DFT results

According to BEEF-vdW, Ca4BiTeSBr (I-4m2) (remark: doubtful) has a hole effective mass m_h* harmonically averaged over directions of 0.503 m₀. At the optB86b-vdW level, GeSi₃ (R-3, rhombohedral) (+0.5% [0001] uniaxial strain) shows a density of states within about 0.2 eV of the Fermi energy of 0.098 states/eV per atom. According to PET-MAD-S 1.6 (machine-learned potential), Mg₄Cu₂SnGe (P-6m2, hexagonal) (remark: without LO-TO splitting) has a highest optical phonon frequency at Γ of 292 cm^-1. According to MS0, TaVWRu (P4mm, tetragonal) (-3% [110] uniaxial strain) has a density of states within about 0.2 eV of the Fermi energy of 0.396 states/eV per atom, an average band velocity magnitude at E_F of 3.805 10⁵ m/s, a strain-induced change in total energy of 13.14 meV atom⁻¹ and a σ_uniaxial (tensile > 0) of -9.251 GPa. According to r2SCAN+SOC, Hf₂Nb₂CN₃ (P4/mmm, tetragonal) has a computed band gap of 0.00 eV. According to PBEsol, CsLiZnTe2 (I-4m2) has a static relative permittivity of 10.9. According to MACE-MPA-0 (machine-learned potential), AgSeO₄ (P-1, triclinic) has a bulk modulus B_0 of 18 GPa. At the MGGAC level, CaMgAu₂ (P4/mmm, tetragonal) (strained +2.4% in shear between [100] and [001]) shows a density of states within about 0.2 eV of the Fermi energy of 0.375 states/eV per atom and an average band velocity magnitude at E_F of 8.593 10⁵ m/s. When unstrained GeO2 (amorphous) is measured, the optical gap is 5.63 eV. According to HISS, α-cristobalite GeO₂ (+1.5% [100] uniaxial strain) has a computed band gap of 6.81 eV. At the LAK level, Pt₃Si₂ (Cmcm, orthorhombic) (remark: doubtful: it includes the strain energy of another functional's geometry) shows a ΔH_f of -0.59 eV atom⁻¹. According to PBEsol, MgAgInAl (Cm, monoclinic) has a softest optical mode frequency at q = 0 (negative if unstable) of 94.73 cm^-1, a λ of 0.303 and a 300 K electron mean free path of 17.41 nm. According to r2SCAN, Hg₂STe (I-42d, tetragonal) has a bulk modulus B_0 of 48 GPa. According to HSEsol, HgI₂Cl (P1, triclinic) has a computed band gap of 2.84 eV. According to vdW-DF-cx, HfSnS₂Se₂ (Cm, monoclinic) has a computed band gap of 0.00 eV. According to WC, MgLa₂Al₇ (P-4m2, tetragonal) has a density of states within about 0.2 eV of the Fermi energy of 0.537 states/eV per atom. At the rVV10 level, FeNO₂F₆ (Cmmm, orthorhombic) (at p = 6 GPa) shows a maximum atom-resolved spin moment of 2.184 μB.